A chlorine dopant on a fluorine site in OsLiF6 in R-3 (x_Cl = 16.7%) was studied in r²SCAN, where its lattice parameter c equals 14.02 Å, its average distance from the dopant site to its 2 nearest neighbors equals 2.569 Å and its ΔV_atom/V_atom equals 27.70 %.
Ag substituting for Ru in Ru2Ni3PtAl6 in P4/mmm (1 in 8) was studied in r²SCAN (remark: doubtful: two programs disagree under PBEsol), where its lattice parameter c equals 17.13 Å.
Within r²SCAN, a phosphorus dopant on a tin site in TiSn2O4 in P4_2/mbc (1-in-8 replacement) is found to have a lattice parameter c of 5.860 Å, an average distance from the dopant site to its 3 nearest neighbors of 1.643 Å and a ΔV_atom/V_atom of -2.724 %.
A fluorine dopant on a chlorine site (site 1 of 2) in SnPbAg2Cl6 in R3 (1-in-24 replacement) was studied in GGA-PBEsol, where its lattice parameter c equals 18.19 Å, its average distance from the dopant site to its 4 nearest neighbors equals 2.686 Å and its ΔV_atom/V_atom equals -1.371 %.
Within r²SCAN, a gallium dopant on an indium site in InCu2BaS4 in I-42m (1-in-4 replacement) (remark: doubtful: two programs disagree under PBEsol) is found to have a lattice parameter c of 8.320 Å.
An iodine dopant on a tellurium site in SnSTe in I4_1md (1-in-8 replacement) was studied in GGA-PBEsol, where its lattice parameter c equals 11.11 Å, its average distance from the dopant site to its 4 nearest neighbors equals 3.169 Å and its ΔV_atom/V_atom equals 1.835 %.
Within r²SCAN, a hafnium dopant on a molybdenum site (site 2 of 2) in Rh5Mo4W in P4/mmm (x_Hf = 25%) (remark: doubtful) is found to have a lattice parameter c of 19.42 Å.
A gold dopant on a ruthenium site in Ga5RuU in P4/mmm (x_Au = 25%) was studied in GGA-PBEsol (remark: not the ground state; doubtful), where its lattice parameter c equals 6.677 Å and its ΔV_atom/V_atom equals 0.527 %.
A sodium dopant on a tin site in tetragonal rutile tin dioxide (x_Na = 12.5%) was studied in r²SCAN (remark: doubtful), where its lattice parameter c equals 3.249 Å and its ΔV_atom/V_atom equals 3.012 %.
A selenium dopant on a tellurium site (6-fold site) in sulphotsumoite (Bi3Te2S) (x_Se = 25%) was studied in r2SCAN+D3(BJ) (remark: doubtful), where its lattice parameter c equals 23.77 Å.
Sb substituting for Si in Mn5Si3 in P63/mcm (16.7% Sb) was studied in GGA-PBEsol, where its lattice parameter c equals 4.763 Å, its average distance from the dopant site to its 11 nearest neighbors equals 2.642 Å and its ΔV_atom/V_atom equals 13.88 %.
Within r2SCAN+rVV10, a lead dopant on an antimony site (site 2 of 3) in Ge2BiSb3Te8 in Cm (1-in-9 replacement) (remark: doubtful) is found to have a lattice parameter c of 27.99 Å.
A magnesium dopant on a nickel site in calcium nickel nitride in P4_2/mmc (1-in-8 replacement) was studied in r²SCAN, where its lattice parameter c equals 6.900 Å, its average distance from the dopant site to its 2 nearest neighbors equals 1.914 Å and its ΔV_atom/V_atom equals 2.378 %.
Within r²SCAN, a boron dopant on a mercury site in cinnabar-type mercury selenide (1-in-12 replacement) is found to have a lattice parameter c of 9.832 Å, an average distance from the dopant site to its 2 nearest neighbors of 2.071 Å and a ΔV_atom/V_atom of -4.546 %.